Calculated properties

r2SCAN gives Ca3Au2 in R-3 an elastic shear modulus of 16.0 GPa, an E of 42.6 GPa, a Poisson's ratio ν of 0.33, a crystal density of 6.17 g cm⁻³, an inverse volume compressibility of 41.4 GPa and a universal anisotropy of 0.16.